ZrCoSi (P63mc) | DFT (r2SCAN) | mean atomic volume: 15.0 Å³/atom
Ni₂PtSi (I4̄m2), at the lattice parameters of PtNi₂Ga | DFT (PBEsol) | magnetization M: 0.00 μ_B/atom
CdGeAs₂ (Ama2) | DFT (PBEsol) | N(E) within ~0.4 eV of E_F: 0.208 states/eV per atom
FePdSe4 (C2/m), spins 120° spiral | rev-vdW-DF2 (remark: doubtful) | total energy with respect to the ferromagnetically initialised state: 19.52 meV per Fe atom